First-principles data

crystal & space group & theory & result \\
\hline
Sr2HfS4 & No. 139 & DFT-PBEsol & orientationally averaged effective hole mass (harmonic average) 0.749 m_e; VRH shear modulus G 32.05 GPa; Hill Young's modulus EH 82.80 GPa; C11 141.9 GPa; C12 23.26 GPa \\
Mg5O2Te3 & No. 119 & DFT (LDA) & orientationally averaged effective hole mass (harmonic average) 0.527 m_e \\